Computed values

With DD-PBE0 on HSE06 geometries, we obtain for a nearest-neighbor H_i–H_i pair in sapphire (Al2O3) (charge -1, spin 1/2, about C1 symmetry) (remark: this charge is never the stable one) a total aluminum spin population of 0.01 electrons, a total hydrogen spin population of 0.67 electrons and a total oxygen spin population of 0.32 electrons.